Calculations on the 193Ir Mössbauer spectrum of Sr8Rh3IrO16 (#82) with r2SCAN yield a quadrupole splitting (Ir) of 2.82 mm/s, a field gradient Vzz (Ir) of 18.3 ×10²¹ V/m² and a field gradient's asymmetry (Ir) of 0.00.